Calculated properties

We ran HISS on Al on In's site with added H near the interface of amorphous HfO2 on amorphous In3GaZn2O8 (1.5 Å into the amorphous In3GaZn2O8 from interface 1) (remark: one site in one model; the glass itself may hold the carrier; the passivant doesn't stay bonded at the defect; includes a wider rearrangement of the stack; its depth differs with its charge; the same calculation in HSE06 missed its lab check) and found that its transition level above valence band of amorphous In3GaZn2O8 (+3/+1) is 0.69 eV.
We ran TASK on V_O near the a-Al2O3/a-In3GaZn2O8 interface (3.2 Å into the amorphous Al2O3 from interface 2, at a site bonded to 3 Al) (remark: one site in one model; one charge is only metastable; the same calculation in HSE06 missed its lab check) and found that its transition level above valence band of amorphous In3GaZn2O8 (+1/0) is 2.31 eV.